{"formula": "InGa2AlP4", "sg": "P-4m2", "case": "+0.5% biaxial strain in the (001) plane", "xc": "optB86b-vdW", "calculated band gap [eV]": 1.29}
{"formula": "MoPtRuTa", "sg": "Ama2", "xc": "r²SCAN", "calculated band gap [eV]": 0.00}
{"formula": "rock-salt zirconium(IV) carbide", "case": "+3% biaxial strain in the (110) plane", "xc": "HSE", "calculated band gap [eV]": 0.00}
{"formula": "BiO₃Sc", "sg": "R3̄", "xc": "PBEsol0", "calculated band gap [eV]": 4.10}